Simulation summary

monoclinic ordered In0.875Ga0.125S (space group Cm, #8)
functional: DFT (LDA)
remark: doubtful: it includes the strain energy of another functional's geometry
mixing enthalpy with respect to P63/mmc GaS and P63/mmc InS: 9.799 meV/atom